First-principles data

Formula	Space group	Case	Method	Remark	Result
Bi2 Ge1 Sb2 Sn1 Te8	C2/m	-	DFT-PBEsol	-	volume 30 Å³ per atom
MgFeO2	R-3m	(11-20) surface, 7.4 Å film	DFT-PBEsol	-	mean distance to the nearest neighbour 2.018 Å; distance between the film's outermost nuclei 5.834 Å; shortest distance between two atoms 1.994 Å
ordered Sc0.75In0.25N	C2/m	(0 1 0) surface plane, 8.1 Å thick film	PET-OMat-S (machine-learned potential)	-	surface energy 2.3 J/m²
ordered W0.5Mo0.5N	P3m1	-	DFT-PBE	doubtful: it includes the strain energy of another functional's geometry	formation energy -0.5 eV per atom
chalcopyrite copper aluminum disulfide	-	neutral copper-on-aluminum antisite defect (Cu_Al), supercell size: 32 atoms, reference: pure elements	DFT-PBEsol	-	formation energy 2.5 eV
As1 Ga1 In1 Sb1	P3m1	(11-20) surface plane, 8.7 Å thick film	DFT-PBEsol	-	ionization energy 4.9 eV
ordered Zn0.75Cd0.25S	P-43m	-	MACE-MPA-0 (machine-learned potential)	-	volume 22 Å³ per atom
A15 trichromium silicide	-	gallium-for-silicon substitution (Ga_Si), on 1 of 8 sublattice sites	DFT-PBEsol	doubtful: it includes the strain energy of another functional's geometry	substitution energy 1.3 eV
Al1 Cu3 In2 O6	C2/m	(1 0 0) surface plane, 21.4 Å thick film	DFT-PBE	-	electron affinity 5.5 eV
PbSn2SSe2	P-3m1	(10-10) surface, 14.5 Å film	DFT-PBE	-	ionization energy 4.5 eV
Au3In	Fmmm	-	DFT-PBEsol	-	density of states within about 0.4 eV of the Fermi level 0.282 states/eV per atom
GeTiO4	P312	-	SevenNet-0 (machine-learned potential)	-	formation energy -2.4 eV per atom
Ni1 Ru1 Si2	Pmn2_1	(0 1 0) surface plane, 16.4 Å thick film	LAK	-	calculated band gap 0.0 eV
Al4 B2 N1 P5	P1	-	PET-MAD-S 1.6 (machine-learned potential)	-	longitudinal speed of sound in a polycrystal 8.874 km/s; transverse speed of sound in a polycrystal 5.311 km/s; elastic Debye temperature 702.3 K
delta-tungsten mononitride	P-6m2	(11-20) surface plane, 5.7 Å thick film	DFT-PBE	-	mean distance to the nearest neighbour 2.110 Å; distance between the film's outermost nuclei 4.142 Å; shortest distance between two atoms 2.091 Å
Cd1 S2 Se1 Zn2	Imm2	(1 0 0) surface plane, 6.0 Å thick film	SevenNet-0 (machine-learned potential)	-	surface energy 0.4 J/m²
Hf1 Mg1	R-3m	neutral missing hafnium atom (v_Hf), in the hafnium-rich limit, using a cell of 32 atoms	DFT-PBEsol	-	formation energy 2.1 eV
Al2 N1 P1	R3m	(11-20) surface plane, 5.2 Å thick film	DFT-PBEsol	-	surface energy 0.9 J/m²
Al1 As1 Ga2 P2	P3m1	silicon-for-phosphorus substitution (Si_P) (next to 3 Al and 1 Ga), on 1 of 8 sublattice sites	DFT-PBE	doubtful	net spin moment of the cell 0.201 μB; largest spin moment on one atom 0.022 μB
C14 Laves phase NbFe2	P63/mmc	(10-10) surface, 8.1 Å film	DFT-PBEsol	-	calculated band gap 0.0 eV
ordered Cd0.5Zn0.5Se	P3m1	(11-20) surface plane, 4.1 Å thick film	HSE06@PBE	-	ionization energy 6.6 eV
ordered Hf0.25Zr0.75O2	I-42m	neutral hydrogen at an interstitial site (H_i), 24 atoms per supercell	DFT-PBE	-	calculated widest gap near the Fermi level 3.732 eV; calculated gap between filled and empty levels 0.000 eV
Al1 As3 Ga1 In1	P3m1	(11-20) surface plane, 8.2 Å thick film	DFT-PBEsol	-	ionization energy 5.1 eV
L21 MnNi2Sb	-	(1 1 0) surface plane, 4.2 Å thick film	r²SCAN+rVV10	-	magnetic moment 1.3 μB per atom